ZnO doped to 10^15.5 cm⁻³ with lithium, grown at 1300 °C in 10^0 bar of hydrogen with the anion chemical potential a fraction 1 of the way from the anion-poor to the anion-rich limit, and subsequently annealed at 950 °C by r²SCAN (remark: hydrogen from H2 or its compound with the anion, whichever gives it the lower chemical potential) -> Fermi level at 300 K 0.196 eV, log10 of the solubility per cm³ 21.21, supersaturation -2.45 eV